Computed values

We ran r2SCAN ΔSCF on r2SCAN+rVV10 geometries on an O atom (in ClMoO2; bonded to Mo, and to Ga of the surface) of the adsorbed product of the step MoO2Cl2 → MoO2Cl* + Cl* on bare GaN(10-10) (coverage 1.01 per nm²) (remark: not checked against measurements; the product may have lower forms; less sure, as electrons probably drifted into a level that the hole pulls down) and found that its O 1s binding energy shift relative to O bonded to Mo in gas-phase MoO<sub>2</sub>Cl<sub>2</sub> is -2.74 eV and its O 1s final-state shift (screening part only) vs. Mo-bonded O in MoO<sub>2</sub>Cl<sub>2</sub>(g) is -1.99 eV.

We ran r2SCAN ΔSCF on HSE06 geometries on an O atom (bonded to 2 Si at 1.64 Å with an angle of 147°; 1.6 Å from the defect's centre; at the Si0.75Ge0.25/SiO2 interface at the channel's lower face) at a Si dangling bond (backed by two Ge and one O) (charge 0; spin moment 1 μB; 0.4 Å into the Si0.75Ge0.25 from the Si0.75Ge0.25/SiO2 interface at the channel's lower face) in a stack of HfO<sub>2</sub>/SiO<sub>2</sub>/Si<sub>0.75</sub>Ge<sub>0.25</sub>(001) (channel strained to Si) (remark: atoms' shifts narrowly missed their lab check; one small model of the interface; the alloy is an ordered stand-in; the mean of any spin-split line) and found that its O 1s core-level shift relative to the same atom in the defect-free structure is -0.11 eV.

When an O atom (bonded to 2 Al at 1.86 to 1.92 Å and 2 Zr at 2.16 to 2.25 Å; 0.2 Å into the amorphous ZrO2 from the interface) in a stack of a-ZrO<sub>2</sub> on a-Al<sub>2</sub>O<sub>3</sub> is calculated with HSE06 ΔSCF (remark: atoms' shifts narrowly missed their lab check; one small model of the interface), the O 1s BE shift (reference: mean peak position inside the amorphous ZrO<sub>2</sub> film) is 1.37 eV.

When an O atom (neighbours Ga at 1.91 Å (which has 5 O), In at 2.08 Å (4 O), In at 2.25 Å (6 O), In at 2.43 Å (5 O); 3.39 Å from the defect) at an O vacancy holding one H (charge +1; as H on metal; the missing O was bonded to 3 In and 1 Zn; nearest metals In at 1.9 Å, In at 2.2 Å, In at 2.3 Å, Ga at 3.5 Å and Zn at 3.5 Å) in a-In–Ga–Zn–O with cation ratio In:Ga:Zn = 2:1:1 is calculated with LAK ΔSCF on r2SCAN geometries (remark: not checked against measurements; a learned potential made the glass; includes a lasting rearrangement of the glass; without the cell's charged background, about 0.2 eV higher per unit of positive charge), the O 1s core-level binding energy shift relative to the O average in the defect-free film is 0.80 eV.

When an O atom (neighbours In at 2.11 Å (which has 5 O), In at 2.13 Å (6 O), In at 2.30 Å (5 O), In at 2.38 Å (6 O); 1.7 Å from the defect) at an O vacancy (charge +2; the missing O was bonded to 3 In; nearest metals In at 2.0 Å, In at 2.3 Å, In at 2.7 Å, In at 3.2 Å and In at 3.3 Å) in amorphous In-Zn oxide (In:Zn = 5:1) is calculated with HSE06 ΔSCF on r2SCAN geometries (remark: not checked against measurements; a learned potential made the glass; without the cell's charged background, about 0.2 eV higher per unit of positive charge), the O 1s core-level binding energy shift relative to the O average in the defect-free film is 0.65 eV.

When an O atom (bonded to C and Hf; one of 4 alike) of intact adsorbed Hf(OEt)4 on low-cristobalite SiO<sub>2</sub> (101) facet terminated by single silanols at 4.9/nm² (0.61 nm⁻² coverage) is calculated with HSE06 ΔSCF on r2SCAN+rVV10 geometries (remark: not checked against measurements; at best metastable, as a reacted form is lower), the core-level O 1s binding-energy shift (relative to O bonded to C and Hf in gaseous Hf(OEt)4) is 0.00 eV.

We ran HSE06 ΔSCF on r2SCAN geometries on C on Al's site in α-Al2O3 (space group R-3c) (charge +1, atom: O with 1 C at 1.30 Å and 1 Al at 2.01 Å, 1.3 Å from the defect) (remark: such values missed their lab check) and found that its change in oxygen 1s binding energy from its perfect-crystal value is 2.85 eV.

When an O atom (bonded to 1 H at 0.97 Å, 2 Zn at 2.10 to 2.12 Å and 1 Hf at 2.25 Å; bonded to the added H; 1.3 Å into the amorphous InGaZn4O7 from the interface) at an O vacancy with added 2 H (charge +4; 1.2 Å into the amorphous InGaZn4O7 from the interface) in a stack of a-HfO<sub>2</sub> on a-InGaZn<sub>4</sub>O<sub>7</sub> is calculated with HSE06 ΔSCF (remark: atoms' shifts narrowly missed their lab check; one small model of the interface; includes a wider rearrangement of the stack; the passivant doesn't stay bonded at the defect), the O 1s XPS peak shift toward higher binding energy from the average position inside the amorphous InGaZn<sub>4</sub>O<sub>7</sub> before the defect is introduced is 2.89 eV.

When an O atom (bonded to 1 Si at 1.61 Å and 1 Hf at 2.12 Å with an angle of 126°; 0.7 Å into the amorphous SiO2 from the interface) in a stack of (100)-oriented orthorhombic Hf<sub>0.5</sub>Zr<sub>0.5</sub>O<sub>2</sub> on amorphous SiO<sub>2</sub> is calculated with HSE06 ΔSCF (remark: atoms' shifts narrowly missed their lab check; one small model of the interface; the alloy is an ordered stand-in; includes this model's interface dipole), the O 1s binding energy minus its mean value inside the orthorhombic Hf<sub>0.5</sub>Zr<sub>0.5</sub>O<sub>2</sub> is -0.32 eV.

When an O atom (bonded to 2 Si at 1.77 to 1.79 Å and 1 Al at 1.91 Å; 4.6 Å from the defect's centre; 0.4 Å into the amorphous Al2O3 from the interface) at an O vacancy (charge +2; 0.6 Å into the amorphous Al2O3 from the interface) in a stack of a-Al<sub>2</sub>O<sub>3</sub> on a-SiO<sub>2</sub> is calculated with r2SCAN ΔSCF on HSE06 geometries (remark: atoms' shifts narrowly missed their lab check; one small model of the interface), the O 1s core-level shift relative to the same atom in the defect-free structure is 3.04 eV.

When an O atom (neighbours In at 2.08 Å (which has 4 O), In at 2.09 Å (5 O), In at 2.63 Å (6 O); 3.28 Å from the defect) at an O vacancy (charge 0; the missing O was bonded to 3 In and 1 Ga; nearest metals In at 1.9 Å, In at 2.2 Å, In at 2.5 Å, Ga at 3.1 Å and Ga at 3.5 Å) in amorphous In-Ga-O with In:Ga = 3:1 is calculated with HSE06 ΔSCF on r2SCAN geometries (remark: not checked against measurements; a learned potential made the glass; it may ionize in a larger cell; includes a lasting rearrangement of the glass), the O 1s core-level binding energy shift relative to the O average in the defect-free film is -1.61 eV.

We ran HSE06 ΔSCF on r2SCAN geometries on an O atom (neighbours In at 2.08 Å (which has 6 O), In at 2.10 Å (5 O), In at 2.23 Å (3 O); 2.43 Å from the defect) at an O vacancy holding one H (charge -1; as H on metal; the missing O was bonded to 3 In; nearest metals In at 1.5 Å, In at 2.1 Å, In at 2.4 Å, Zn at 2.4 Å and In at 3.6 Å) in amorphous In-Zn-O with In:Zn = 2:1 (remark: not checked against measurements; a learned potential made the glass; it may ionize in a larger cell; metals trap two of the electrons, and in HSE06 such forms are almost never as stable as charge +1; includes a lasting rearrangement of the glass; without the cell's charged background, about 0.2 eV higher per unit of positive charge) and found that its O 1s core-level binding energy shift relative to the O average in the defect-free film is -0.68 eV.

We ran r2SCAN ΔSCF on r2SCAN+rVV10 geometries on an O atom (bonded to 2 Si of the surface) of reacted NO (split into N (on Ni and Si) and O (on Si)) on NiSi(010) (clean surface, Pnma indexing, b = shortest axis) (0.89 nm⁻² coverage) (remark: not checked against measurements; the thin slab distorts; the surface is metastable, as it has a lower form; other products may be lower) and found that its O 1s BE shift from O with 2 bonded H neighbors in H<sub>2</sub>O vapor (WF of the adsorbate-free surface added) is -4.76 eV, its initial-state O 1s binding energy shift (vs. O bound to 2 H in gaseous H<sub>2</sub>O, work function of the adsorbate-free surface added) is 0.45 eV and its screening contribution ΔE<sub>scr</sub> to the O 1s XPS shift from O with 2 H nearest neighbours in H<sub>2</sub>O vapour, after adding the surface's pre-adsorption work function is -5.21 eV.

When an O atom (bonded to S, and to Ru of the surface) of intact adsorbed MeSO3H on 0.25 ML O(hcp)/Ru(0001)-(2×2) (0.99 nm⁻² coverage) is calculated with PBEsol ΔSCF on r2SCAN+rVV10 geometries (remark: not checked against measurements; at best metastable, as a reacted form is lower), the core-level O 1s binding-energy shift (relative to O bonded to S in gaseous MeSO3H, after adding the adsorbate-free surface's work function) is -1.14 eV.

We ran r2SCAN ΔSCF on an O atom (neighbours Ga at 1.97 Å (which has 5 O), In at 2.17 Å (5 O), In at 2.32 Å (5 O), In at 2.33 Å (5 O)) in a-In–Ga–Zn–O with cation ratio In:Ga:Zn = 2:2:1 (quenched sample no. 6, free of defects) (remark: not checked against measurements; a learned potential made the glass) and found that its O 1s core-level binding energy shift relative to the O average in the defect-free film is -0.03 eV.

We ran LAK ΔSCF on r2SCAN geometries on an O atom (neighbours Ga at 1.82 Å (which has 4 O), Zn at 2.04 Å (4 O), In at 2.15 Å (5 O); 4.0 Å from the defect) at an O vacancy (charge 0; the missing O was bonded to 2 In and 1 Zn; nearest metals Zn at 1.6 Å, In at 1.9 Å, In at 1.9 Å, Ga at 3.3 Å and Zn at 3.6 Å) in non-crystalline InGaZnO<sub>4</sub> formed by cooling at 3 kelvin per picosecond (remark: not checked against measurements; a learned potential made the glass) and found that its O 1s core-level binding energy shift relative to the O average in the defect-free film is -0.23 eV.

When an O atom (neighbours Ga at 1.83 Å (which has 4 O), In at 2.18 Å (5 O), In at 2.21 Å (5 O); 2.43 Å from the defect) at interstitial H (charge -1; as H on metal; nearest metals Ga at 1.6 Å, In at 2.5 Å, In at 2.7 Å, Ga at 3.2 Å and Ga at 3.3 Å) in a-In–Ga–Zn–O with cation ratio In:Ga:Zn = 3:2:1 is calculated with r2SCAN ΔSCF (remark: not checked against measurements; a learned potential made the glass; usually not the lowest form at this charge; includes a lasting rearrangement of the glass; without the cell's charged background, about 0.2 eV higher per unit of positive charge), the O 1s core-level binding energy shift relative to the O average in the defect-free film is 0.01 eV.

We ran HSE06 ΔSCF on r2SCAN geometries on an arsenic atom occupying a hafnium lattice site (AsHf) in monoclinic HfO<sub>2</sub> (charge +1, atom: O with 1 As at 1.81 Å and 2 Hf at 2.13 to 2.20 Å, 1.8 Å from the defect) (remark: such values missed their lab check) and found that its O 1s XPS chemical shift vs. the equivalent site in the defect-free crystal is 0.93 eV and its O 1s core-level shift with respect to the site-averaged pristine bulk value is 0.67 eV.

We ran HSE06 ΔSCF on r2SCAN geometries on an O atom (neighbours Ga at 1.77 Å (which has 4 O), Ga at 1.89 Å (5 O), Ga at 1.96 Å (3 O); 3.34 Å from the defect) at an O vacancy holding one H (charge -1; as H on metal; the missing O was bonded to 3 Ga; nearest metals Ga at 1.7 Å, Ga at 1.9 Å, Ga at 2.3 Å, Ga at 3.4 Å and Ga at 3.6 Å) in glassy Ga<sub>2</sub>O<sub>3</sub> (remark: not checked against measurements; a learned potential made the glass; metals trap two of the electrons, and in HSE06 such forms are almost never as stable as charge +1; without the cell's charged background, about 0.2 eV higher per unit of positive charge) and found that its O 1s core-level binding energy shift relative to the O average in the defect-free film is -0.85 eV.

We ran RPBE ΔSCF on r2SCAN+rVV10 geometries on an O atom (bonded to 2 H, and to Mo of the surface) of intact adsorbed H2O on adsorbate-free Mo (110) facet (0.89 nm⁻² coverage) (remark: not checked against measurements; at best metastable, as a reacted form is lower) and found that its O 1s BE shift from O with 2 bonded H neighbors in H<sub>2</sub>O vapor (WF of the adsorbate-free surface added) is -1.91 eV.

When an O atom (of a hydroxyl; neighbours Zn at 2.07 Å (which has 4 O), Zn at 2.08 Å (4 O), In at 2.30 Å (5 O); H at 0.973 Å; 0.97 Å from the defect) at an O vacancy holding two H (charge +2; as one H on metal and a hydroxyl; the missing O was bonded to 3 In; nearest metals In at 2.1 Å, In at 2.2 Å, In at 2.9 Å, Zn at 3.5 Å and In at 3.6 Å) in amorphous In-Zn-O with In:Zn = 1:5 is calculated with r2SCAN ΔSCF (remark: a learned potential made the glass; without the cell's charged background, about 0.2 eV higher per unit of positive charge), the O 1s core-level binding energy shift relative to the O average in the defect-free film is 1.77 eV.

When an O atom (bonded to 2 Al at 1.72 to 1.74 Å with an angle of 149°; 1.6 Å from the defect's centre; 5.1 Å into the amorphous Al2O3 from the interface) at an O vacancy (charge +2; 4.5 Å into the amorphous Al2O3 from the interface) in a stack of Al<sub>2</sub>O<sub>3</sub> film on a cation-terminated (001) In<sub>0.5</sub>Ga<sub>0.5</sub>As substrate is calculated with r2SCAN ΔSCF on HSE06 geometries (remark: atoms' shifts narrowly missed their lab check; one small model of the interface; the alloy is an ordered stand-in), the O 1s XPS peak shift toward higher binding energy from the average position inside the amorphous Al<sub>2</sub>O<sub>3</sub> before the defect is introduced is -0.04 eV.

When an O atom (bonded to 1 Al at 1.74 Å and 2 Hf at 1.99 to 2.76 Å; 3.2 Å from the defect's centre; 1.3 Å into the amorphous Al2O3 from the interface) at an O vacancy (charge -2; 0.5 Å into the amorphous Al2O3 from the interface) in a stack of a-HfO<sub>2</sub> on a-Al<sub>2</sub>O<sub>3</sub> is calculated with PBEsol ΔSCF on HSE06 geometries (remark: atoms' shifts narrowly missed their lab check; one small model of the interface), the O 1s core-level shift relative to the same atom in the defect-free structure is -0.59 eV, the O 1s initial-state shift referenced to the same atom without the defect is -0.53 eV and the O 1s chemical shift due to final-state effects, relative to the same atom in the defect-free system is -0.06 eV.

When an O atom (neighbours Zn at 1.95 Å (which has 4 O), Zn at 2.07 Å (4 O), In at 2.18 Å (5 O), In at 2.22 Å (5 O)) in a-In–Ga–Zn–O with cation ratio In:Ga:Zn = 3:1:2 (quenched sample no. 6, free of defects) is calculated with r2SCAN ΔSCF (remark: not checked against measurements; a learned potential made the glass), the O 1s core-level binding energy shift relative to the O average in the defect-free film is 0.26 eV.